Simulation summary

formula  symmetry  method  mean first-shell distance at the Cs site [Å]
ThAgLiCs2O4  Cm  HSE  2.909